DFT results

With ωB97X-D3(BJ), we obtain for SnCl4 + HI → SnCl3I + HCl (gas-phase protonolysis) a Sn-Cl distance (reacting bond in the first reactant) of 2.28 Å, a Sn-Cl Mayer bond order (reacting bond in the first reactant) of 1.04, a Hirshfeld charge on the Sn in the first reactant of 0.56 e, a H-I distance (reacting bond in the second reactant) of 1.61 Å and a H-I Mayer bond order (reacting bond in the second reactant) of 0.99.
Calculations on a near-interface V_O at the 4H-SiC(0001)/Al2O3 interface (2.2 Å inside the a-Al2O3 layer, measured from interface 2 with the C-face (000-1) of 4H-SiC, site bonded to 3 Al atoms) with TASK (remark: one site in one model; shallow levels aren't counted; includes a wider rearrangement of the stack; a lower structure may be missing) yield a stable charge with the Fermi level at the VBM of 4H-SiC of 2 e and a stable charge with the Fermi level at the CBM of 4H-SiC of 0.00 e.
With r2SCAN+SOC + Boltzmann transport with a constant mean free path, we obtain for orthorhombic ZnRhLa (Pnma) (geometry optimized at the r²SCAN level, axis convention b < a < c) (remark: the same calculation in r2SCAN missed its lab check; so anisotropic that a polycrystal's value can lie far from the mean) an apparent carrier density from the size of the mean Hall coefficient at 295 K of 1.91 ×10²² cm⁻³ and a Hall mobility at 295 K per nm of mean free path of 1.32 cm²/(V s).
Calculations on a shorted metal-ferroelectric-metal structure of Pca2_1 Hf0.5Zr0.5O2(111) with Ru(0001) as top and bottom electrodes (6 cation planes thick, ordered alloy, hcp Ru strained to fit the film, abrupt single-domain model, polarization counted from cubic fluorite, with 1 O added for each outermost cation at its top interface, at the top electrode) with RPBE on r2SCAN+rVV10 geometries (remark: the same calculation in r2SCAN+rVV10 missed its lab check; includes any change in the interface's bonding) yield a change in the electron barrier on polarization switching (pointing away from the electrode minus toward it) of -0.03 eV.
With ωB97M-V//ωB97X-D3(BJ), we obtain for the formation of the W(OH)⁺/Cl⁻ ion pair in electron collisions with free WCl(OH) molecules (remark: not checked against measurements; a ground state's spin is unsure) a thermochemical threshold energy at 0 K of 8.83 eV.
With transition-state theory on optB88-vdW//r2SCAN+rVV10, we obtain for the reaction Mo(PhEt)2 → C16H19Mo* + H* (by C-H scission, on the surface's metal atoms; Mo(PhEt)2 = bis(ethylbenzene)molybdenum) at a full inhibitor layer of butylphosphonic acid (bound by BuPO3H2 → PC4H10O3* + ½ H2; 5.6 per nm²) on bare TiN(100) (1.78 nm² cell, gas at 10 Pa) (remark: not checked against measurements; a surface atom is drawn up, over an unknown barrier; from a constrained structure, not a true saddle; its electronic state is in doubt; with estimated vibrations) a Arrhenius activation energy of the reaction from the adsorbed state (250 °C) of 8.45 eV, a log10 of the rate constant of the reaction from the adsorbed state in s⁻¹ (250 °C) of -68.6 and a log10 of the reaction probability per collision (250 °C) of -81.1.
With hybrid DFT (HSE06), we obtain for a missing Y atom paired with H at an interstitial site in C-type Y2O3 (charge-state-specific ground-state geometry) (remark: not checked against measurements) a lowest principal value of the elastic dipole (positive if it expands the crystal) (charge -2, Fermi level at the valence band top) of 2.6 eV, a middle principal value of the elastic dipole (positive if it expands the crystal) (charge -2, Fermi level at the valence band top) of 8.8 eV and a highest principal value of the elastic dipole (positive if it expands the crystal) (charge -2, Fermi level at the valence band top) of 9.2 eV.
With B3LYP-D4/C-PCM, we obtain for the first TS of the aqueous Ge(OH)3-OGeH3 + H3PO4 reaction (Ge-O bond breaking, cluster model of GeO2) (3 further explicit waters, etchant at 1 mol/L, associative path; at this point: Ge-O forms) a Ge-O distance (bond to the leaving group) of 1.792 Å, a magnitude of the imaginary frequency of 86 cm-1, a Ge-O distance (forming bond) of 2.453 Å and an angle between the forming bond and the bond to the leaving group of 82 degrees.